GaAuO2 in R-3m, #166, hole carriers
functional: HSE06 with spin–orbit coupling
(PF/τ)_max (300 K): 25 ×10¹⁰ W/(m K² s)
(PF/τ)_max (600 K): 75 ×10¹⁰ W/(m K² s)
(PF/τ)_max (900 K): 120 ×10¹⁰ W/(m K² s)

Cu2BaSiS4 in I222, #23, free carriers (electrons)
functional: r²SCAN with spin–orbit coupling
(PF/τ)_max (300 K): 3.6 ×10¹⁰ W/(m K² s)
(PF/τ)_max (600 K): 12 ×10¹⁰ W/(m K² s)
(PF/τ)_max (900 K): 23 ×10¹⁰ W/(m K² s)

MgMo2O7 in P21/c, electrons
functional: HSE06 with spin–orbit coupling
(PF/τ)_max (300 K): 12 ×10¹⁰ W/(m K² s)
(PF/τ)_max (600 K): 18 ×10¹⁰ W/(m K² s)
(PF/τ)_max (900 K): 19 ×10¹⁰ W/(m K² s)

Ag2SiF6 in C2/m, electrons
functional: r²SCAN with spin–orbit coupling
(PF/τ)_max (300 K): 3.1 ×10¹⁰ W/(m K² s)
(PF/τ)_max (600 K): 8.7 ×10¹⁰ W/(m K² s)
(PF/τ)_max (900 K): 16 ×10¹⁰ W/(m K² s)

Ag4CdSi2S7 in Cc, electrons
functional: HSE06 with spin–orbit coupling
(PF/τ)_max (300 K): 2.0 ×10¹⁰ W/(m K² s)
(PF/τ)_max (600 K): 5.5 ×10¹⁰ W/(m K² s)
(PF/τ)_max (900 K): 9.5 ×10¹⁰ W/(m K² s)

B20 RuGe in P2_13, #198, hole carriers
functional: HSE06 with spin–orbit coupling
(PF/τ)_max (300 K): 16 ×10¹⁰ W/(m K² s)
(PF/τ)_max (600 K): 38 ×10¹⁰ W/(m K² s)
(PF/τ)_max (900 K): 54 ×10¹⁰ W/(m K² s)

AuOF in R-3, #148, hole carriers
functional: HSE06 with spin–orbit coupling
remark: The holes are so heavy that they may hop rather than move in bands, which the calculation assumes
(PF/τ)_max (300 K): 6.2 ×10¹⁰ W/(m K² s)
(PF/τ)_max (600 K): 6.3 ×10¹⁰ W/(m K² s)
(PF/τ)_max (900 K): 6.0 ×10¹⁰ W/(m K² s)

AuK2P in Cmcm, #63, hole carriers
functional: r²SCAN with spin–orbit coupling
remark: The undoped crystal's own electrons and holes change the coefficient by 10 μV/K or more up to 10¹⁹ per cm³ at 900 K, and the second set's often at heavier doping and lower temperature too. Those values hang on the gap, and on giving electrons and holes the same relaxation time. r2SCAN usually makes a gap too narrow. HSE06 gives these bands a gap of 1.41 eV
(PF/τ)_max (300 K): 10 ×10¹⁰ W/(m K² s)
(PF/τ)_max (600 K): 19 ×10¹⁰ W/(m K² s)
(PF/τ)_max (900 K): 26 ×10¹⁰ W/(m K² s)